First-principles data

## Ba3SrSi8 (space group P-3m1), spin-orbit: if heavy
anisotropic Eliashberg theory in r2SCAN results
anisotropic Eliashberg Tc with the r2SCAN functional (incl. SOC correction, if any): 0.0 K